Calculated properties

Task: estimate the r²SCAN ΔSCF on r²SCAN+rVV10 geometries result for an F atom (bonded to C; F-C 1.36 Å; one of 3 alike) of intact adsorbed hexafluorobutadiene on AlN(10-10) (clean surface) (coverage 1.08 per nm²) (remark: not checked against measurements; at best metastable, as a reacted form is lower).
Answer: ΔBE F 1s vs. gaseous C<sub>4</sub>F<sub>6</sub> reference averaged over 3 F atoms bonded to C -2.85 eV, initial-state contribution to the F 1s XPS shift relative to F bonded to C in the isolated C<sub>4</sub>F<sub>6</sub> molecule, averaged over 3 such atoms -1.37 eV and fluorine 1s shift, final-state (screening) part, relative to F bonded to C in gaseous C<sub>4</sub>F<sub>6</sub>, averaged over 3 such atoms -1.48 eV

Q: What does HSE06 ΔSCF on r²SCAN+rVV10 geometries give for an F atom (bonded to C; accepting an H bond from O; one of 2 alike) of intact adsorbed CF2 on hydroxylated MgO(111) surface with 13.1 bridging OH groups per nm² (coverage 1.09 per nm²) (remark: not checked against measurements; at best metastable, as a reacted form is lower)?
A: The ΔBE(F 1s) vs. F bonded to C in CF<sub>2</sub>(g) is -6.65 eV.

Q: What does HSE06 ΔSCF on r²SCAN geometries give for F on O's site next to Lu on Hf's site in monoclinic HfO2 (P21/c) (charge 0, on the O site with 3 Hf at 2.04 to 2.14 Å, atom: F with 2 Hf at 2.11 to 2.25 Å, 1 Lu at 2.22 Å and 3 O at 2.50 to 2.74 Å, part of the defect) (remark: such values missed their lab check, which had only other elements)?
A: The ΔE<sub>B</sub>(F 1s) relative to F_O (q = +1) is -0.35 eV.

Q: What does r²SCAN ΔSCF on r²SCAN+rVV10 geometries give for an F atom (bonded to C; one of 6 alike) of intact adsorbed hexafluoroacetylacetone (enol) on Mo(110)-(2×1)-O (θ = 1/2, 3-fold hollow sites) (coverage 0.89 per nm²) (remark: not checked against measurements; at best metastable, as a reacted form is lower)?
A: The core-level F 1s binding-energy shift (relative to F bonded to C in gaseous Hhfac, a mean over 6 such atoms, after adding the adsorbate-free surface's work function) is -1.93 eV, the initial-state part of the F 1s shift (relative to F bonded to C in gaseous Hhfac, a mean over 6 such atoms, after adding the adsorbate-free surface's work function) is -0.06 eV and the final-state (screening) part of the F 1s shift (relative to F bonded to C in gaseous Hhfac, a mean over 6 such atoms, after adding the adsorbate-free surface's work function) is -1.87 eV.

Task: estimate the HSE06 ΔSCF on r²SCAN+rVV10 geometries result for an F atom (in C2F2; bonded to C; F-C 1.35 Å) of reacted hexafluorobutadiene (split into C2F3 (on N and Si), C2F2 (on N and Si) and F (on Si)) on bare β-Si<sub>3</sub>N<sub>4</sub> (0001) surface (coverage 0.67 per nm²) (remark: not checked against measurements; the surface is metastable, as it has a lower form; other products may be lower).
Answer: E<sub>B</sub>(F 1s) minus E<sub>B</sub> of F bonded to C in gaseous C<sub>4</sub>F<sub>6</sub> (F–C 1.35 Å) -1.77 eV

Q: What does RPBE ΔSCF on r²SCAN+rVV10 geometries give for an F atom (in C4F5; bonded to C, and to Ti of the surface) of reacted hexafluorobutadiene (split into C4F5 (on Ti) and F (on Ti)) on bare TiN(100) (coverage 0.86 per nm²) (remark: not checked against measurements; other products may be lower)?
A: The E<sub>B</sub>(F 1s) plus adsorbate-free surface work function, minus E<sub>B</sub> of F bonded to C in gaseous C<sub>4</sub>F<sub>6</sub> (F–C 1.35 Å) is -3.55 eV.

Q: What does PBEsol ΔSCF on r²SCAN+rVV10 geometries give for an F atom (in F6Mo; bonded to Mo, and to Ga of the surface; one of 2 alike) of reacted MoF6 (turned into F6MoO (with O from the slab, on Ga)) on (3OH + H<sub>2</sub>O)/GaN(0001) with one adsorbate on each top-layer Ga (coverage 0.95 per nm²) (remark: not checked against measurements; the slab has an unscreened polarization field; the surface is metastable, as it has a lower form; other products may be lower)?
A: The ΔBE(F 1s) vs. F bonded to Mo in MoF<sub>6</sub>(g) is -3.22 eV.

Q: What does RPBE ΔSCF on r²SCAN+rVV10 geometries give for an F atom (bonded to Ti of the surface; one of 3 alike) of reacted SF4 (split into S (on Si and Ti), 3 × F (on Ti) and F (on Si and Ti)) on bare, unpassivated (001) surface of the C54 polymorph of TiSi<sub>2</sub> (coverage 0.64 per nm²) (remark: not checked against measurements; the thin slab distorts; the surface is metastable, as it has a lower form; other products may be lower)?
A: The ΔE<sub>B</sub>(F 1s) + Φ(adsorbate-free surface), relative to the average over 4 F bonded to S in gaseous SF<sub>4</sub> is -6.37 eV.

Q: What does PBEsol ΔSCF on r²SCAN+rVV10 geometries give for an F atom (bonded to W, and to 2 Co of the surface) of intact adsorbed WF6 on pristine Co(0001) (coverage 1.19 per nm²) (remark: not checked against measurements; partly dissociated, with a bond stretched by over 18%)?
A: The ΔBE(F 1s) vs. F bonded to W in WF<sub>6</sub>(g) (adsorbate-free surface work function Φ added) is -4.47 eV.

Task: estimate the HSE06 ΔSCF on r²SCAN+rVV10 geometries result for an F atom (bonded to 2 In of the surface; F-surface In 2.20 to 2.24 Å; one of 2 alike) of reacted NF3 (split into NO (with O from the slab, on O) and 3 × F (on In)) on bare bixbyite In2O3(111) (coverage 0.56 per nm²) (remark: not checked against measurements; other products may be lower).
Answer: ΔBE(F 1s) vs. F bonded to N in NF<sub>3</sub>(g) -6.02 eV

Task: estimate the r²SCAN ΔSCF on r²SCAN+rVV10 geometries result for an F atom (bonded to Ta; one of 3 alike) of intact adsorbed TaF5 on pristine Rh(111) (coverage 1.01 per nm²) (remark: not checked against measurements).
Answer: ΔE<sub>B</sub>(F 1s) + Φ(adsorbate-free surface), relative to the average over 5 F bonded to Ta in gaseous TaF<sub>5</sub> -3.58 eV, initial-state part of the F 1s shift (relative to F bonded to Ta in gaseous TaF5, a mean over 5 such atoms, after adding the adsorbate-free surface's work function) -0.96 eV and final-state (screening) part of the F 1s shift (relative to F bonded to Ta in gaseous TaF5, a mean over 5 such atoms, after adding the adsorbate-free surface's work function) -2.62 eV

Task: estimate the r²SCAN ΔSCF on r²SCAN+rVV10 geometries result for an F atom (in F3Si; bonded to Si, and to Ti of the surface) of reacted SiF4 (split into F3Si (on O and Ti) and F (on Ti)) on clean (101)-oriented anatase-type TiO<sub>2</sub> surface (coverage 0.86 per nm²) (remark: not checked against measurements; other products may be lower).
Answer: ΔBE(F 1s) vs. F bonded to Si in SiF<sub>4</sub>(g) -1.80 eV, initial-state component of the F 1s binding energy shift with respect to F bound to Si in gaseous SiF<sub>4</sub> 0.14 eV and final-state component ΔE<sub>final</sub> of the F 1s shift from F bonded to Si in SiF<sub>4</sub> gas -1.94 eV

Q: What does r²SCAN ΔSCF give for the V<sub>Ca</sub>-Y<sub>Ca</sub> complex in fluorite calcium fluoride (charge -1, atom: F with 1 Y at 2.18 Å and 2 Ca at 2.32 Å, 2.2 Å from the defect) (remark: such values missed their lab check, which had only other elements)?
A: The F 1s core-electron binding energy shift (ΔCEBE) relative to the pristine lattice is -0.43 eV, the initial-state F 1s binding-energy shift with respect to the pristine crystal is -0.40 eV and the final-state contribution to the F 1s core-level shift relative to the perfect crystal is -0.03 eV.

Q: What does PBEsol ΔSCF on r²SCAN+rVV10 geometries give for an F atom (bonded to Si of the surface; one of 2 alike) of reacted ClF3 (split into ClF (with no bond to the surface) and 2 × F (on Si)) on Si(111) with a full monolayer of H, one bound to each top Si atom (coverage 0.87 per nm²) (remark: not checked against measurements; other products may be lower)?
A: The ΔBE F 1s vs. gaseous ClF<sub>3</sub> reference averaged over 3 F atoms bonded to Cl is -3.12 eV.

Q: What does HSE06 ΔSCF on r²SCAN geometries give for the F<sub>i</sub>-Sb<sub>Si</sub> complex in zinc-blende SiGe (an ordered alloy, charge 0, atom: F with 1 Si at 1.85 Å, part of the defect) (remark: such values missed their lab check, which had only other elements; one k-point can split like atoms by about 0.3 eV)?
A: The F 1s core-level shift with respect to the fluorine interstitial in the -1 charge state is 0.36 eV.

Task: estimate the r²SCAN ΔSCF on r²SCAN+rVV10 geometries result for an F atom (in F5Mo; bonded to Mo, and to 2 La of the surface; F-Mo 2.07 Å, F-surface La 2.70 to 2.71 Å) of reacted MoF6 (split into F5MoO (with O from the slab, on La) and F (on La)) on clean hexagonal La<sub>2</sub>O<sub>3</sub>(0001) (coverage 0.83 per nm²) (remark: not checked against measurements; other products may be lower; a little less sure, as it converged slowly).
Answer: ΔBE(F 1s) vs. F bonded to Mo in MoF<sub>6</sub>(g) -3.47 eV and final-state component ΔE<sub>final</sub> of the F 1s shift from F bonded to Mo in MoF<sub>6</sub> gas -1.02 eV